Computed values

AgFNiO$_4$S (P-1) by r2SCAN+U -> Bader volume averaged over Ag sites 18.2 Å³, Bader volume averaged over Ni sites 8.8 Å³, Bader volume averaged over S sites 3.5 Å³, Bader volume averaged over O sites 13.0 Å³, Bader volume averaged over F sites 11.8 Å³
calcium cobalt nitride Ca$_3$Co$_3$N$_5$ (P-1) by r2SCAN -> Bader volume averaged over Ca sites 12.5 Å³, Bader volume averaged over Co sites 10.0 Å³, Bader volume averaged over N sites 14.7 Å³